Simulation summary

The (11-20) surface of W2CO in P3m1 (8.8 Å film) was studied in DFT-PBEsol, where its work function equals 4.62 eV. In the lab, In (I4/mmm) shows a work function of 4.1 eV (approximate). face-centered tetragonal In(100) (slab thickness = 7.7 Å) was studied in DFT-PBEsol, where its work function equals 3.96 eV. Within DFT (LDA), the (001) surface of CdAl5 in P2/m (14.4 Å film) is found to have a work function of 4.21 eV. hexagonal Bi1 Mn1(11-20) in P6_3/mmc, #194 (slab thickness = 4.2 Å) was studied in WC, where its work function equals 4.22 eV. Within DFT-PBE, orthorhombic Au1 Cu1 Sn2(010) in Imm2, #44 (slab thickness = 10.5 Å) is found to have a work function of 4.50 eV. Within DFT-PBEsol, monoclinic Nb1 Si4 W1(100) in C2/m, #12 (slab thickness = 4.0 Å) is found to have a work function of 4.39 eV. In experiments on O2 V1 (P21/c), the work function is 4.81 eV. Within DFT-PBE, orthorhombic O2 V1(010) in Pnma, #62 (slab thickness = 5.8 Å) (remark: doubtful) is found to have a work function of 4.83 eV. When CoSi2 (Fm-3m) is measured, the work function is 4.55 eV (polycrystal). Within revPBE, fluorite-type CoSi2(110) (slab thickness = 9.4 Å) is found to have a work function of 4.78 eV. rhombohedral Ag1 Au1(10-11) in R-3m, #166 (slab thickness = 7.5 Å) was studied in DFT-PBEsol, where its work function equals 4.77 eV. L12 Zr3Al(111) (slab thickness = 7.5 Å) was studied in DFT-PBEsol, where its work function equals 4.12 eV. orthorhombic Re1 Ta1(100) in Cmmm, #65 (slab thickness = 11.0 Å) was studied in r2SCAN+SOC, where its work function equals 4.02 eV. A (110)-cut slab of Co1 Fe1 (approximately 10 Å thick) was studied in WC, where its work function equals 4.95 eV.